DFT results

Within GGA-PBEsol, CsRbScInO$_{4}$ [P2/m] is found to have a transverse speed of sound in a polycrystal of 2.915 km/s and an elastic Debye temperature of 386.9 K.
Ba$_{3}$Zr$_{2}$PbO$_{9}$ [P$\bar{3}$m1] ((0001) biaxial strain, ε = -1.5%) was studied in r2SCAN meta-GGA, where its calculated smallest direct gap equals 3.816 eV.
YScAl$_{4}$ [F$\bar{4}$3m] was studied in HSE06 hybrid DFT, where its lowest optical phonon at the zone centre (negative if imaginary) equals 183.7 cm⁻¹.
CoIrPt$_{8}$ [P4/m] was studied in PBEsol+DMFT, where its largest lasting moment of a d shell in the paramagnet equals 1.683 μB, its largest instantaneous moment of a d shell equals 1.956 μB and its mass enhancement of the quasiparticles equals 1.729.
Within DFT-LDA, pyrite-type platinum dinitride is found to have a volume of 8.9 Å³/atom.
Within MS-PBEl, TaNi2Si2 [I4/mmm] is found to have a calculated band gap of 0.00 eV.
Within PET-OMAD-S+D3(BJ) (machine-learned potential), 2H-silver aluminum oxide (+1.5% uniaxial strain parallel to [1$\bar{1}$00]) is found to have a mean lattice thermal conductivity at 300 K of 43.35 W/(m K), a lattice thermal conductivity across the c axis at 300 K of 46.84 W/(m K), a lattice thermal conductivity along the c axis at 300 K of 36.38 W/(m K) and a mean lattice thermal conductivity at 300 K with a single isotope of each element of 43.90 W/(m K).
Within MS-PBEl, V$_{4}$WRu [Cmmm] ((001) biaxial strain, ε = -3%) is found to have a density of states within about 0.2 eV of the Fermi level of 0.495 states/eV per atom.
La$_{3}$Ga$_{2}$ [I4/mmm] was studied in SCAN+rVV10, where its volume equals 27.6 Å³/atom.
Ca2LaNbO6 [R3] (at 16 GPa) was studied in GGA-PBEsol, where its volume equals 12.6 Å³/atom.
Sn2Ge5Si [P3m1] (+3% uniaxial strain along [0001]) was studied in HISS, where its energy relative to the unstrained cell equals 10.54 meV/atom and its uniaxial stress, positive in tension equals 4.388 GPa.
disodium selenide [Fdd2] was studied in HSE06 hybrid DFT, where its calculated smallest direct gap equals 2.550 eV.
Ti$_{2}$PtS$_{3}$Se$_{3}$ [P3m1] was studied in r2SCAN+D3(BJ) (remark: without LO-TO splitting), where its highest zone-center phonon equals 358 cm-1.
Within HSEsol, CaYZn2Ge2 [P-3m1] is found to have a density of states within about 0.2 eV of the Fermi level of 0.276 states/eV per atom, a shear modulus (Hill average) of 47.52 GPa, a Young's modulus (Hill average) of 115.9 GPa, an elastic constant C11 of 174.0 GPa, an elastic constant C12 of 34.75 GPa and an elastic constant C13 of 42.80 GPa.
Ca$_{3}$Ag$_{2}$Ga [Cmmm] was studied in GGA-PBEsol (remark: without LO-TO splitting), where its highest zone-center phonon equals 186 cm-1.
Within optB88-vdW, ordered WSe$_{1.5}$Te$_{0.5}$ [P3m1] ((0001) biaxial strain, ε = +3%) is found to have a volume of 23.8 Å³/atom.
La$_{2}$PSe [P4/mmm] was studied in GGA-PBEsol, where its elastic constant C13 equals 21.90 GPa, its elastic constant C33 equals 200.3 GPa, its elastic constant C44 equals 27.05 GPa, its Drude plasma energy (mean over directions) equals 4.182 eV, its Drude plasma energy (in the basal plane) equals 4.158 eV and its Drude plasma energy (along c) equals 4.231 eV.
Within r2SCAN-L, YAg2Zn2 [I4/mmm] (+2.4% biaxial strain in the (110) plane, other dimensions held) is found to have a density of states within about 0.2 eV of the Fermi level of 0.545 states/eV per atom.
Within HSE03, Zr$_{2}$Co [I4/mcm] is found to have a lowest optical phonon at the zone centre (negative if imaginary) of 91.80 cm⁻¹.
tantalum(II) oxide [R$\bar{3}$m] (at 4 GPa) was studied in GGA-PBEsol, where its lowest optical phonon at the zone centre (negative if imaginary) equals 188.8 cm⁻¹.
Within GGA-PBEsol, Cs$_{2}$SeI$_{4}$ [I4/mmm] is found to have a volume of 49.4 Å³/atom.
Al$_{2}$CF$_{2}$ [P$\bar{3}$m1] was studied in optB88-vdW, where its volume equals 10.5 Å³/atom.
Within GGA-PBEsol, V$_{5}$Pd [P4/mmm] is found to have an elastic constant C33 of 299.6 GPa, an elastic constant C44 of 22.33 GPa, a Poisson's ratio (Hill average) of 0.405, a longitudinal speed of sound in a polycrystal of 5.847 km/s, a transverse speed of sound in a polycrystal of 2.341 km/s and an elastic Debye temperature of 333.9 K.
Within GGA-PBEsol, Co$_{2}$RuAl$_{2}$ [C2/m] is found to have a volume of 12.5 Å³/atom.